1. KSbO3 (potassium metaantimonate) [R-3]: r²SCAN+rVV10 shear elastic modulus 38 GPa, E 99 GPa
2. Fe2La2O7Sr [I4mm]: r²SCAN+U shear elastic modulus 83 GPa, E 212 GPa
3. Rh3Sc [Pm-3m]: DFT-r2SCAN shear elastic modulus 92 GPa, E 240 GPa
4. Nb4Te4V [P2/m]: DFT-r2SCAN shear elastic modulus 32 GPa, E 80 GPa
5. CaO2Sc [R-3m]: DFT-r2SCAN shear elastic modulus 104 GPa, E 255 GPa
6. CuMoO4 (copper molybdate) [Cmcm]: DFT-r2SCAN shear elastic modulus 35 GPa, E 92 GPa
7. FeAlVO5 [C2/c]: r²SCAN+U shear elastic modulus 69 GPa, E 184 GPa
8. HgMgNi2O4 [P-3m1]: r²SCAN+U shear elastic modulus 35 GPa, E 97 GPa
9. α-bismuth ferrite: r²SCAN+U shear elastic modulus 45 GPa, E 119 GPa
10. Sc3Ni20P6 [Fm-3m]: DFT-r2SCAN shear elastic modulus 72 GPa, E 192 GPa
11. CCr3Ge [Cmcm]: DFT-r2SCAN shear elastic modulus 95 GPa, E 232 GPa
12. SnV3 [Pm-3n]: DFT-r2SCAN shear elastic modulus 74 GPa, E 184 GPa